Computed values

| crystal | space group | theory | result |
|---|---|---|---|
| F6NbZn | P-1 | r²SCAN | mean spins with what they induce (Nb) 1 μB |
| BaO8RuV2 | P-3 | r²SCAN | mean spins with what they induce (Ru) 2 μB |
| InIrO6Ti | P42nm | r²SCAN | mean spins with what they induce (Ir) 1.84 μB |
| VFeSb | F-43m | r²SCAN | mean spins with what they induce (V) 1.46 μB; mean spins with what they induce (Fe) 1.46 μB |
| CuPtO2 | Pmna | r2SCAN+U | mean spins with what they induce (Cu) 1 μB |
| NiRh2F12 | P-1 | r2SCAN+U+rVV10 | mean spins with what they induce (Ni) 2 μB; mean spins with what they induce (Rh) 2 μB |
| Cl6MnPdRb | Cm | r2SCAN+U+rVV10 | mean spins with what they induce (Mn) 5 μB |
| CaFeOS | P63mc | r²SCAN | mean spins with what they induce (Fe) 4 μB |